Calculated properties

compound, system, functional, remark, NQCC C_Q for ¹⁷O [MHz]
InGaZnO4 in a low-density amorphous state at 5.53 g/cm³, "O atom (bonded to 1 Ga and 2 Zn at 1.84 to 1.91 Å) (the higher in coupling of 2 such), pristine structure from quench run 3", LAK on r²SCAN geometries, such values missed their lab check; a learned potential made the glass, 4.73